Computed values

* Mo3Al (Pm-3n), interstitial Al, Al-Mo dumbbell on Mo's site, oriented about ⟨011⟩: PBEsol + dilute-defect thermodynamics with r²SCAN vibrations (remark: not checked against measurements) log10 of the equilibrium concentration per lattice site at 400 °C (stoichiometric crystal) -47.8, log10 of the equilibrium concentration per lattice site at 400 °C (0.2 at.% excess Al) -42.9, log10 of the equilibrium concentration per lattice site at 400 °C (0.2 at.% excess Mo) -52.7
* organosilicate glass (SiCOH) with one methyl group to each Si (modelled as Si22C22O33H66), reaction Si-O + H2O → Si-OH + H-O of one molecule with one Si-O bond, mean over 3 typical bonds: r²SCAN on r²SCAN+rVV10 geometries (remark: barely checked against measurements; the glass is a bond-switching model; probably about 0.2 eV too low, to judge by coupled cluster on molecules) transition-state energy (relative to the free gas and the empty glass) 1.44 eV, activation barrier (from the molecule's lowest state beside the bond) 1.62 eV
* clean Ru(0001) surface, tricarbonyl(1,3-cyclohexadiene)ruthenium adsorbed on a full inhibitor layer of pyridine (bound by pyridine → pyridine*; 2.5 per nm²), less one molecule per cell,, 1.57 nm² cell, gas at 10 Pa: transition-state theory on rev-vdW-DF2//r²SCAN+rVV10 (remark: not checked against measurements; with estimated vibrations) log10 of the equilibrium fractional coverage by the intact molecule, ignoring reactions (250 °C) 0.0
* amorphous gallium zinc oxide with an atomic Ga:Zn ratio of 2:1, O atom (bonded to 1 Ga and 3 Zn at 1.91 to 2.10 Å), defect-free, quenched sample 1: LAK on r²SCAN geometries (remark: such values missed their lab check; a learned potential made the glass; the sign means little, as η is near 1) quadrupole coupling C_Q of ¹⁷O -1.17 MHz